crystal & symmetry & system & theory & formation energy [eV/atom] \\
\hline
intermetallic Zr$_2$Mn$_3$Ir & R$\bar{3}$m & - & DFT-r2SCAN & -0.5 \\
Cr2ZrO8 & P-3m1 & - & r2SCAN+rVV10 & -2.3 \\
Ca7Hg(O2)8 & P1 & - & r2SCAN0 & -1.8 \\
barium vanadium oxide BaV$_8$O$_{21}$ & P$\bar{1}$ & - & r2SCAN+U & -2.4 \\
CaAg$_8$Cd$_3$Zn$_{12}$Ga$_8$S$_{32}$ & P1 & - & r2SCANh & -0.9 \\
lithium magnesium indium oxide LiMgInO$_3$ & Imm2 & - & r2SCAN+rVV10 & -2.3 \\
zinc beryllium sulfide Zn$_3$BeS$_4$ & I$\bar{4}$2m & - & DFT-HSE06 & -1.0 \\
Ca3AlN3 & P63/m & - & DFT-r2SCAN & -1.1 \\
TiAsTe & Immm & - & DFT-PBEsol & -0.8 \\
yttrium bismuth niobium oxide Y$_{12}$Bi$_3$NbO$_{28}$ & C2/m & - & r2SCANh & -3.2 \\
Y$_4$TiSi$_2$O$_9$F$_6$ & Cmcm & - & r2SCAN+rVV10 & -3.9 \\
ordered Ga$_{0.25}$Al$_{0.75}$Sb & P$\bar{4}$3m & - & r2SCAN+rVV10 & -0.2 \\
intermetallic Ba$_3$Ag$_4$Sn$_4$ & Immm & - & DFT-r2SCAN & -0.5 \\
orthorhombic lanthanum yttriate & - & - & HSEsol & -3.7 \\
magnesium palladium silicide Mg$_3$Pd$_4$Si & P4/mmm & - & r2SCAN+rVV10 & -0.6 \\
Ho3GaTe2 & Immm & - & r2SCAN+rVV10 & -1.3 \\
Li4VS4 & Pnma & - & r2SCAN+rVV10 & -1.3 \\
intermetallic YIn & R3m & non-spin-polarized & DFT-r2SCAN & -0.5 \\
intermetallic Mn$_5$Os$_3$ & Cmmm & - & DFT-r2SCAN & -0.1 \\
lithium cobalt aluminum oxide Li$_2$CoAlO$_4$ & C2/m & - & r2SCAN+rVV10 & -2.4 \\
FeNiAs4 & P2/m & - & DFT-r2SCAN & -0.2 \\
gadolinium(II) chloride (GdCl$_2$) & P6$_3$/mmc & - & r2SCAN+rVV10 & -2.4 \\
Sc3O4 & Cmmm & - & r2SCAN+rVV10 & -3.6 \\
intermetallic Pt$_5$Be$_3$ & P4/mmm & - & DFT-r2SCAN & -0.6 \\
copper indium tin sulfide CuInSnS$_4$ & Imma & - & DFT-r2SCAN & -0.6 \\
Tl$_2$SnCl$_4$F$_2$ & I4/mmm & - & HSE06+D3 & -1.6 \\
Li4Ti2V3O10 & P-1 & - & r2SCAN+U & -2.7 \\
lanthanum iridium arsenide LaIr$_2$As$_2$ & P4/nmm & - & r2SCAN+rVV10 & -0.9 \\
intermetallic NbMn & Pm$\bar{3}$m & - & DFT-r2SCAN & 0.0 \\
YTa(AsO$_4$)$_2$(SO$_4$) & Cc & - & DFT-r2SCAN & -2.1 \\
intermetallic ZrNb & P4/nmm & - & DFT-r2SCAN & 0.1 \\
intermetallic ZrVTc$_2$ & Fm$\bar{3}$m & - & DFT-r2SCAN & -0.3 \\